Crystal & Space group & Case & Functional & Remark & Result \\
\hline
orthorhombic Sc$_4$CSeS$_2$ & Fmmm, No. 69 & - & r²SCAN & - & electronic DOS in a window of about ±0.4 eV centered on the Fermi energy 0.361 states/eV per atom \\
tetragonal Co$_3$P (cobalt phosphide) & I-4, No. 82 & - & GGA-PBEsol & - & electronic DOS in a window of about ±0.4 eV centered on the Fermi energy 1.126 states/eV per atom; spin polarisation near the Fermi level -47.58 %; maximum spin magnetic moment on a single atom 1.310 μ_B \\
Ba2Mg4Au2ZnCd & P4mm & - & DFT-LDA & doubtful & electronic DOS in a window of about ±0.4 eV centered on the Fermi energy 0.567 states/eV per atom \\
tetragonal intermetallic ZrTi$_7$Au$_2$Ag$_2$ & I4mm, No. 107 & biaxially strained by +0.75% in the (001) plane & GGA-PBEsol & - & electronic DOS in a window of about ±0.4 eV centered on the Fermi energy 0.753 states/eV per atom; total energy per atom referenced to zero strain 0.445 meV atom⁻¹; mean in-plane stress (negative in compression) 0.688 GPa \\